compound & symmetry & functional & bulk modulus B_0 [GPa] \\
\hline
InAuNd & P6̄2m, #189 & PBEsol & 89 \\